| Formula | Space group | Functional | net magnetic moment μ [μB/atom] |
|---|---|---|---|
| La2O3 | Pbcn | r²SCAN | 0.00 |
| Nb3OsN | Im-3 | r²SCAN | 0.00 |